Compound; Symmetry; System; Functional; Isomer shift of ⁵⁷Fe [mm/s]
La12Fe6Sn intermetallic; Im-3, #204; element: Fe; r²SCAN, calibrated; -0.40
rubidium ferrite; Pna2_1, #33; element: Fe; r²SCAN, calibrated; 0.30